Computed values

Compound; Case; Method; Shortest Mn–N bond length to the ligand's amine N donors [Å]; Longest Mn–N(amine) distance of the ligand [Å]; Mn–O_OH distance [Å]; Shortest Mn–O_w bond distance [Å]; Length of the longest manganese–water bond [Å]
aqueous [Mn(C2H8N2)(OH)(H2O)2]⁺; "distorted trigonal bipyramidal, sextet, ligand bound by 2 amine N; ligand, in any protonation state: ethylenediamine"; B3LYP-D4/C-PCM with no outer waters; 2.239; 2.268; 1.990; 2.224; 2.284